Simulation summary

tetragonal NiCs₂BrCl₅ (#107) / PET-OMat-S (machine-learned potential) / formation energy from the elements: -1.34 eV per atom
In2CS (P-4m2) / PET-OMat-S (machine-learned potential) / compression modulus: 73 GPa
triclinic C₁₂H₁₀Cl₂ZnN₂O₄ (#2), at the lattice parameters of C₁₂H₁₀Cl₂HgN₂O₄ / rVV10 (remark: doubtful) / average electron effective mass: 5.33 m₀
trigonal Al₂Cu₃CoHf₂ (#156) / HISS / calculated electronic band gap: 0.00 eV
hexagonal Ni₃V (#194), at the lattice parameters of NbNi₃ / r2SCAN / average nearest-neighbor distance ⟨d_NN⟩: 2.546 angstrom / mean distance between the vanadium site and the 12 closest atoms: 2.573 angstrom
orthorhombic Ti₂HfSiO₈ (#59) / HSE06 / calculated electronic band gap: 3.33 eV
trigonal Bi₂Al₂Se₅ (#164) / TASK / electronic DOS in a window of about ±0.2 eV centered on the Fermi energy: 0.275 states/eV per atom
CoPd5Si3 (I-4m2) / HSE06 / formation energy from the elements: -0.61 eV per atom